First-principles data

Formula; Symmetry; Case; Theory; Result
trigonal MgZn3Se2Te2; P3m1; (0001)-plane biaxial strain: -2.4%; HSE06; calculated electronic band gap 1.59 eV
rhombohedral radium strontium bromide (RaSrBr4); R-3m; (0001) in-plane biaxial strain of +3%, no out-of-plane cell relaxation; r2SCAN; calculated minimum direct band gap 4.847 eV